Simulation summary

r²SCAN run on WTi (space group Pmma, No. 51) finished: rigidity modulus = 59.4 GPa, Young's modulus = 161 GPa, Poisson's ratio (μ) = 0.35, crystallographic density D_x = 11.8 g/cc, bulk modulus = 182 GPa, universal anisotropic index = 0.17
r²SCAN run on NbZrO₄ (space group C2/m, No. 12) finished: rigidity modulus = 49.7 GPa, Young's modulus = 137 GPa, Poisson's ratio (μ) = 0.37, crystallographic density D_x = 4.90 g/cc, bulk modulus = 181 GPa, universal anisotropic index = 2.7
r²SCAN run on AlPd₆Sb₂ (space group P6̄2m, No. 189) finished: rigidity modulus = 38.8 GPa, Young's modulus = 107 GPa, Poisson's ratio (μ) = 0.38, crystallographic density D_x = 10.2 g/cc, bulk modulus = 138 GPa, universal anisotropic index = 2.3
r2SCAN+rVV10 run on Ba₂SiP₂ (space group P2₁/c, No. 14) finished: rigidity modulus = 27.1 GPa, Young's modulus = 67.3 GPa, Poisson's ratio (μ) = 0.24, crystallographic density D_x = 4.20 g/cc, bulk modulus = 43.1 GPa, universal anisotropic index = 0.62
r²SCAN run on EuB₂S₄ (space group P2₁/c, No. 14) finished: rigidity modulus = 28.6 GPa, Young's modulus = 72.5 GPa, Poisson's ratio (μ) = 0.27, crystallographic density D_x = 3.86 g/cc, bulk modulus = 50.1 GPa, universal anisotropic index = 0.82
r²SCAN run on Cu₂CaO₃ (space group Pmmn, No. 59) finished: rigidity modulus = 31.3 GPa, Young's modulus = 82.2 GPa, Poisson's ratio (μ) = 0.31, crystallographic density D_x = 4.89 g/cc, bulk modulus = 64.8 GPa, universal anisotropic index = 4.5
r2SCAN+rVV10 run on C₄H₅ON₂I (space group P1̄, No. 2) finished: rigidity modulus = 5.7 GPa, Young's modulus = 14.9 GPa, Poisson's ratio (μ) = 0.30, crystallographic density D_x = 2.46 g/cc, bulk modulus = 11.3 GPa, universal anisotropic index = 4.8
r2SCAN+rVV10 run on Ba2SnTe3 (space group C2/c) finished: rigidity modulus = 15.4 GPa, Young's modulus = 39.7 GPa, Poisson's ratio (μ) = 0.29, crystallographic density D_x = 5.35 g/cc, bulk modulus = 31.4 GPa, universal anisotropic index = 4.0
r²SCAN run on InLa₅ (space group Cmmm, No. 65) finished: rigidity modulus = 16.7 GPa, Young's modulus = 41.8 GPa, Poisson's ratio (μ) = 0.25, crystallographic density D_x = 6.56 g/cc, bulk modulus = 27.5 GPa, universal anisotropic index = 0.88
r²SCAN run on CuTiZr₂ (space group P4/mmm, No. 123) finished: rigidity modulus = 47.9 GPa, Young's modulus = 126 GPa, Poisson's ratio (μ) = 0.31, crystallographic density D_x = 6.51 g/cc, bulk modulus = 112 GPa, universal anisotropic index = 0.60
r²SCAN run on AgCoHf₄ (space group P4/mmm, No. 123) finished: rigidity modulus = 63.3 GPa, Young's modulus = 163 GPa, Poisson's ratio (μ) = 0.28, crystallographic density D_x = 12.7 g/cc, bulk modulus = 125 GPa, universal anisotropic index = 0.58
r²SCAN run on ScPb₄Sb₃O₁₃ (space group R3m, No. 160) finished: rigidity modulus = 76.5 GPa, Young's modulus = 194 GPa, Poisson's ratio (μ) = 0.27, crystallographic density D_x = 8.10 g/cc, bulk modulus = 140 GPa, universal anisotropic index = 0.14
r²SCAN run on NiWB₂ (space group Pnma, No. 62) finished: rigidity modulus = 169 GPa, Young's modulus = 432 GPa, Poisson's ratio (μ) = 0.28, crystallographic density D_x = 12.1 g/cc, bulk modulus = 326 GPa, universal anisotropic index = 0.34
r²SCAN run on garnet-type Ca₃Ga₂Ge₃O₁₂ finished: rigidity modulus = 81.3 GPa, Young's modulus = 206 GPa, Poisson's ratio (μ) = 0.27, crystallographic density D_x = 4.83 g/cc, bulk modulus = 148 GPa, universal anisotropic index = 0.00; vs measured: shear modulus = 71 GPa (garnet, single crystal, average from measured elastic constants, Brillouin scattering), Young's modulus = 186 GPa (garnet, single crystal, average from measured elastic constants, Brillouin scattering), Poisson's ratio = 0.31 (garnet, single crystal, average from measured elastic constants, Brillouin scattering), bulk modulus = 165 GPa (garnet, single crystal, from measured elastic constants, Brillouin scattering)
r²SCAN run on Zn₉Mg₂Ca (space group R3̄m, No. 166) finished: rigidity modulus = 44.0 GPa, Young's modulus = 110 GPa, Poisson's ratio (μ) = 0.25, crystallographic density D_x = 5.69 g/cc, bulk modulus = 74.5 GPa, universal anisotropic index = 0.48
r²SCAN run on MgZn3Ga2 (space group Immm) finished: rigidity modulus = 22.7 GPa, Young's modulus = 61.5 GPa, Poisson's ratio (μ) = 0.35, crystallographic density D_x = 5.91 g/cc, bulk modulus = 69.4 GPa, universal anisotropic index = 1.8
r²SCAN run on In15SnO24 (space group R-3) finished: rigidity modulus = 62.6 GPa, Young's modulus = 167 GPa, Poisson's ratio (μ) = 0.33, crystallographic density D_x = 7.01 g/cc, bulk modulus = 166 GPa, universal anisotropic index = 0.01
r²SCAN run on TiYSbO₆ (space group P3̄1c, No. 163) finished: rigidity modulus = 75.1 GPa, Young's modulus = 195 GPa, Poisson's ratio (μ) = 0.30, crystallographic density D_x = 5.23 g/cc, bulk modulus = 155 GPa, universal anisotropic index = 0.58
r²SCAN run on ordered YMg₀.₂₅Zn₀.₇₅ (space group Pmmm, No. 47) finished: rigidity modulus = 33.6 GPa, Young's modulus = 84.5 GPa, Poisson's ratio (μ) = 0.26, crystallographic density D_x = 5.03 g/cc, bulk modulus = 58.4 GPa, universal anisotropic index = 0.92
r²SCAN run on B11 TiAu (space group P4/nmm) finished: rigidity modulus = 68.5 GPa, Young's modulus = 179 GPa, Poisson's ratio (μ) = 0.31, crystallographic density D_x = 12.1 g/cc, bulk modulus = 156 GPa, universal anisotropic index = 1.2
r²SCAN run on AuCu₆Pd (space group P6̄m2, No. 187) finished: rigidity modulus = 49.3 GPa, Young's modulus = 135 GPa, Poisson's ratio (μ) = 0.36, crystallographic density D_x = 11.2 g/cc, bulk modulus = 164 GPa, universal anisotropic index = 0.38
r2SCAN+U run on FeCoNiO₄ (space group Imma, No. 74) finished: rigidity modulus = 79.9 GPa, Young's modulus = 212 GPa, Poisson's ratio (μ) = 0.32, crystallographic density D_x = 5.73 g/cc, bulk modulus = 200 GPa, universal anisotropic index = 0.30
r²SCAN run on Hf4RuZn3 (space group P4/mmm) finished: rigidity modulus = 65.0 GPa, Young's modulus = 169 GPa, Poisson's ratio (μ) = 0.30, crystallographic density D_x = 12 g/cc, bulk modulus = 142 GPa, universal anisotropic index = 0.70
r²SCAN run on LaHg2 (space group P6/mmm) finished: rigidity modulus = 25.0 GPa, Young's modulus = 65.5 GPa, Poisson's ratio (μ) = 0.31, crystallographic density D_x = 11.3 g/cc, bulk modulus = 51.3 GPa, universal anisotropic index = 1.2
r²SCAN run on MoNb₂Ta (space group I4/mmm, No. 139) finished: rigidity modulus = 45.4 GPa, Young's modulus = 127 GPa, Poisson's ratio (μ) = 0.39, crystallographic density D_x = 11.1 g/cc, bulk modulus = 201 GPa, universal anisotropic index = 0.84
r2SCAN+U run on BaMn3O6 (space group C2/m) finished: rigidity modulus = 68.5 GPa, Young's modulus = 176 GPa, Poisson's ratio (μ) = 0.28, crystallographic density D_x = 5.64 g/cc, bulk modulus = 131 GPa, universal anisotropic index = 0.91
r²SCAN run on hexagonal GaPtMn (space group P6₃/mmc, No. 194) finished: rigidity modulus = 47.6 GPa, Young's modulus = 129 GPa, Poisson's ratio (μ) = 0.36, crystallographic density D_x = 11.7 g/cc, bulk modulus = 146 GPa, universal anisotropic index = 0.77
r²SCAN run on PtMg₄Y (space group Pmma, No. 51) finished: rigidity modulus = 31.0 GPa, Young's modulus = 78.8 GPa, Poisson's ratio (μ) = 0.27, crystallographic density D_x = 4.72 g/cc, bulk modulus = 56.7 GPa, universal anisotropic index = 1.3
r²SCAN run on Pt₅Ni₅V₂ (space group C2/m, No. 12) finished: rigidity modulus = 97.6 GPa, Young's modulus = 255 GPa, Poisson's ratio (μ) = 0.31, crystallographic density D_x = 14.6 g/cc, bulk modulus = 223 GPa, universal anisotropic index = 0.66
r²SCAN run on Y₄ZnC₂Bi (space group P6̄m2, No. 187) finished: rigidity modulus = 43.3 GPa, Young's modulus = 110 GPa, Poisson's ratio (μ) = 0.26, crystallographic density D_x = 6.18 g/cc, bulk modulus = 77.2 GPa, universal anisotropic index = 0.07
r²SCAN run on alpha-gadolinium sesquisulfide finished: rigidity modulus = 39.7 GPa, Young's modulus = 103 GPa, Poisson's ratio (μ) = 0.29, crystallographic density D_x = 6.13 g/cc, bulk modulus = 81.5 GPa, universal anisotropic index = 0.26; vs measured: density = 6.187 g/cm³ (single crystal, X-ray)
r²SCAN run on La₄CaSi₃O₁₃ (space group P6₃, No. 173) finished: rigidity modulus = 54.4 GPa, Young's modulus = 142 GPa, Poisson's ratio (μ) = 0.31, crystallographic density D_x = 5.12 g/cc, bulk modulus = 121 GPa, universal anisotropic index = 0.10